DFT results

## amorphous InGaZnO$_{4}$ with a low mass density of 5.53 g cm⁻³, O atom (bonded to 1 In, 1 Ga and 1 Zn; 3.26 Å from the defect) at interstitial H (charge -1; as a hydroxyl; nearest metals Zn at 2.6 Å, In at 2.8 Å, Ga at 2.9 Å, Ga at 2.9 Å and In at 3.1 Å)
DFT-r2SCAN results
remark: such values missed their lab check; a learned potential made the glass; it may ionize in a larger cell; metals trap two of the electrons, and in HSE06 such forms are almost never as stable as charge +1
quadrupole coupling C_Q of ¹⁷O: 4.72 MHz
field-gradient asymmetry η: 0.38